ordered YSc0.5Ga0.5N2 (P2/m, monoclinic) was studied in PBE, where its calculated smallest direct gap equals 0.522 eV.